{"formula": "(CH3)3CNH2 on the (111) surface of rhodium precovered with 7.9 NH species per nm²", "case": "1.01 nm² cell", "xc": "r2SCAN+rVV10//rev-vdW-DF2", "remark": "the same calculation in rev-vdW-DF2 missed its lab check on clean surfaces; the slab's lower magnetic state isn't used; it binds differently on the clean surface", "E_ads − E_ads(clean surface), positive if weaker [eV]": 1.02}